Cu impurity in the Σ19 (116)[1-10] symmetric tilt boundary of bcc molybdenum, solute coverage 1.63 atoms/nm² by DFT (PBEsol) (remark: the same calculation in r2SCAN missed its lab check) → segregation energy at the most favorable segregation site, referenced to the lowest-energy bulk Mo site (negative means segregation is favorable) -1.33 eV